First-principles data

Task: estimate the HSEsol result for a (112̄0) slab of NaLiBe₂P₂ [#164] (3.6 Å slab).
Answer: theoretical energy gap 2.59 eV

Q: What does PBEsol give for the (11-20) surface of VPd2Au [R3m] (5.5 Å film)?
A: The theoretical energy gap is 0.00 eV.

Q: What does evGW0@PBEsol give for Os₄SiGe₃ [#146]?
A: The theoretical energy gap is 0.72 eV.

Q: What does TM give for Pu2Zn3Ga [R-3m]?
A: The theoretical energy gap is 0.00 eV.

As measured, bulk Co (P63/mmc) has a band gap of 0 eV (a metal, no gap).
Task: estimate the optPBE-vdW result for the (0001) surface of Co [P6/mmm] (6.4 Å film).
Answer: theoretical energy gap 0.00 eV

Task: estimate the HSE06 result for a (100) slab of ScIn₃AlN₅ [#44] (5.1 Å slab) (remark: doubtful: the cell's symmetry or starting geometry may have kept it from a lower structure).
Answer: theoretical energy gap 0.39 eV

Task: estimate the HSE06 result for MoW₅Ir₄Ni₂ [#8].
Answer: theoretical energy gap 0.00 eV

Task: estimate the HSE06 result for the (110) surface of Ca4PdAg [P4/mcc] (10.4 Å film).
Answer: theoretical energy gap 0.00 eV

Q: What does r2SCAN give for a (112̄0) slab of InNiO₃ [#161] (7.8 Å slab)?
A: The theoretical energy gap is 0.21 eV.

Q: What does mBEEF give for a (112̄0) slab of LaZnAsN [#160] (5.9 Å slab)?
A: The theoretical energy gap is 0.00 eV.

Q: What does HSE06 give for a (100)-cut slab of Ta₇Mo (~9 Å thick ({110} of the parent cubic lattice), outermost Mo replaced by Cr)?
A: The theoretical energy gap is 0.00 eV.

Q: What does HSE06 give for a (112̄0) slab of MgZn₂P₂ [#164] (5.9 Å slab)?
A: The theoretical energy gap is 1.31 eV.

Task: estimate the LDA result for Ge₄Zn₂O₄BrCl₃ [#1].
Answer: theoretical energy gap 2.27 eV

Q: What does HSE06 give for a (001) slab of PtGaS [#4] (8.4 Å slab)?
A: The theoretical energy gap is 0.00 eV.

Q: What does PBEsol give for BiTeS [#12] (remark: doubtful: the k-mesh, or the interpolation on it, may be too coarse)?
A: The theoretical energy gap is 0.00 eV.

Task: estimate the HISS result for a (101) slab of ZrCo₂Ni₄ [#139] (3.7 Å slab).
Answer: theoretical energy gap 0.00 eV

Q: What does M06-SX give for Sr4MgZnSb3As [Cm]?
A: The theoretical energy gap is 1.28 eV.

Task: estimate the r2SCAN+SOC result for a (101̄0) slab of Sc₈Te [#189] (21.7 Å slab).
Answer: theoretical energy gap 0.00 eV

Q: What does HSE06 give for the (10-11) surface of Sr4Te3 [R-3m] (11.9 Å film)?
A: The theoretical energy gap is 0.00 eV.

Q: What does r2SCAN give for HfZrTi₄N₆ [#8]?
A: The theoretical energy gap is 0.00 eV.

Task: estimate the HSE06 result for a (110) slab of Sc₂InAlN₄ [#123] (6.7 Å slab).
Answer: theoretical energy gap 1.38 eV

Q: What does HSE06 give for InGa4PAs4 [R3m]?
A: The theoretical energy gap is 0.87 eV.

Task: estimate the EV93 result for Sn₂GeSe₃ [#156].
Answer: theoretical energy gap 0.37 eV

Task: estimate the GLLB-SC result for a sheet of ZrSHCl [R3m] (1 layer).
Answer: theoretical energy gap 3.63 eV